First-principles data

Sc₃Ni₂Cd (P4/mmm) was studied in HSEsol (remark: doubtful), where its elastic constant C11 equals 199.8 GPa and its elastic constant C12 equals 50.45 GPa. Within SOGGA, AlBiS (Cmc21) (-1% biaxial strain in the (001) plane) is found to have a N(E) within ~0.2 eV of EF of 0.122 states/eV per atom and an average of the two in-plane principal stresses (tension taken as positive) of -0.958 GPa. Within DFT (PBEsol), Zn₃Hg₃Se₅Te (C2/m) is found to have an enthalpy of formation of -0.19 eV/atom. Within MACE-MPA-0 (machine-learned potential), Sr₂Ge₃O₈ (C2/m) is found to have an enthalpy of formation of -2.28 eV/atom.